Compound & Case & Method & Remark & Nuclear quadrupole coupling constant C_Q of ¹⁷O [MHz] & EFG asymmetry parameter η \\
\hline
non-crystalline InGaZnO$_4$ & O atom (bonded to 2 In and 1 Ga; 3.35 Å from the defect) at interstitial H (charge -1; as H on metal; nearest metals Ga at 1.6 Å, Ga at 2.6 Å, In at 2.7 Å, Zn at 2.9 Å and Ga at 3.0 Å) & r²SCAN & such values missed their lab check; a learned potential made the glass; usually not the lowest form at this charge & 5.90 & 0.40 \\